Q: What does DFT (r2SCAN) give for the PbAl$_{7}$Cu$_{24}$ (110) surface [No. 225]?
A: The surface energy is 1.41 J/m2.

Task: estimate the DFT (r2SCAN) result for the Cu$_{3}$Pt$_{5}$Li (0001) surface [No. 164].
Answer: surface energy 0.94 J/m2

Task: estimate the DFT (r2SCAN) result for the Au$_{2}$CuTi$_{3}$ (001) surface [No. 129].
Answer: surface energy 1.45 J/m2

Task: estimate the r2SCAN+rVV10 result for the CdCu$_{2}$Rh$_{2}$Mg$_{3}$Sb$_{4}$ (100) surface [No. 6].
Answer: surface energy 0.78 J/m2

Task: estimate the DFT (r2SCAN) result for the (021) surface of Ti2TaSiB2 [Cmcm].
Answer: surface energy 2.64 J/m2

Task: estimate the DFT (r2SCAN) result for the (001) surface of Mo3GaSi5 [Fmm2].
Answer: surface energy 2.17 J/m2

Task: estimate the DFT (r2SCAN) result for the Bi$_{6}$CuNi (011) surface [No. 31] (nonmagnetic calculation).
Answer: surface energy 0.21 J/m2

Q: What does r2SCAN+rVV10 give for the GaCa$_{4}$LiAs$_{2}$Te$_{3}$ (001) surface [No. 10]?
A: The surface energy is 0.69 J/m2.

Q: What does DFT (r2SCAN) give for the NbTi$_{2}$B$_{4}$ (105) surface [No. 44]?
A: The surface energy is 3.28 J/m2.

Q: What does r2SCAN+rVV10 give for the B$_{4}$AsP$_{3}$ (100) surface [No. 31]?
A: The surface energy is 1.83 J/m2.

Q: What does DFT (r2SCAN) give for the Ac$_{2}$Te$_{2}$O$_{7}$ (331) surface [No. 227]?
A: The surface energy is 0.20 J/m2.

Task: estimate the r2SCAN+rVV10 result for the Zn$_{31}$PbTe$_{32}$ (001) surface [No. 115].
Answer: surface energy 0.53 J/m2

Q: What does DFT (r2SCAN) give for the AlAuHf (110) surface [No. 216] (remark: may be polar)?
A: The surface energy is 2.04 J/m2.

Task: estimate the DFT (r2SCAN) result for the VAl$_{2}$O$_{4}$ (110) surface [No. 74] (remark: may be polar).
Answer: surface energy 1.60 J/m2

Task: estimate the DFT (r2SCAN) result for the Al$_{2}$MgCaSi$_{2}$N$_{6}$ (210) surface [No. 7].
Answer: surface energy 2.17 J/m2

Q: What does DFT (r2SCAN) give for the FeGe$_{16}$Si$_{6}$O$_{48}$P (101) surface [No. 1] (remark: perhaps lowered by a distortion)?
A: The surface energy is 1.31 J/m2.

Task: estimate the DFT (r2SCAN) result for the (101) surface of BaLaAlTiO6 [Pmmm].
Answer: surface energy 1.17 J/m2

Task: estimate the r2SCAN+rVV10 result for the Ba$_{2}$O (10$\bar{1}$1) surface [No. 164] (remark: perhaps lowered by a distortion).
Answer: surface energy 0.38 J/m2

Q: What does r2SCAN+rVV10 give for the Re$_{2}$Ta$_{2}$CrO$_{15}$ (001) surface [No. 5] (nonmagnetic calculation)?
A: The surface energy is 0.18 J/m2.

Task: estimate the r2SCAN+rVV10 result for the (21-2) surface of KSc3O5 [P21/m].
Answer: surface energy 0.97 J/m2

Task: estimate the r2SCAN+rVV10 result for the (112) surface of Nb4Pt4In3Ga [I-42m] (remark: may be polar).
Answer: surface energy 2.05 J/m2

Q: What does DFT (r2SCAN) give for the NiLuSi$_{2}$ (110) surface [No. 63] (nonmagnetic calculation)?
A: The surface energy is 1.60 J/m2.

Task: estimate the r2SCAN+rVV10 result for the PbBa$_{3}$O$_{5}$ (201) surface [No. 130] (remark: perhaps lowered by a distortion).
Answer: surface energy 0.79 J/m2

Q: What does r2SCAN+rVV10 give for the (0001) surface of CsAcO2 [R-3m] (remark: may be polar)?
A: The surface energy is 1.34 J/m2.

Task: estimate the DFT (r2SCAN) result for the Al$_{2}$Pd$_{8}$CaNa (102) surface [No. 129].
Answer: surface energy 1.25 J/m2

Q: What does DFT (r2SCAN) give for the (10-11) surface of CaCu5-type LaNi5 [P6/mmm]?
A: The surface energy is 1.93 J/m2.

Q: What does DFT (r2SCAN) give for the (110) surface of Zr2NbGe2 [Immm]?
A: The surface energy is 1.33 J/m2.

Q: What does DFT (r2SCAN) give for the PrWN3(001) surface [Pnma, orthorhombic]?
A: The surface energy is 1.33 J/m2.

Q: What does r2SCAN+rVV10 give for the Ga$_{2}$MgI$_{8}$ (111) surface [No. 12]?
A: The surface energy is 0.15 J/m2.

Q: What does r2SCAN+rVV10 give for the ordered IrSb$_{1.5}$As$_{1.5}$ (01$\bar{1}$2) surface [No. 148]?
A: The surface energy is 1.44 J/m2.

Task: estimate the DFT (r2SCAN) result for the AuAgSe (111) surface [No. 11] (remark: perhaps lowered by a distortion).
Answer: surface energy 0.30 J/m2

Q: What does DFT (r2SCAN) give for the (321) surface of Cu12Si [Im-3]?
A: The surface energy is 1.67 J/m2.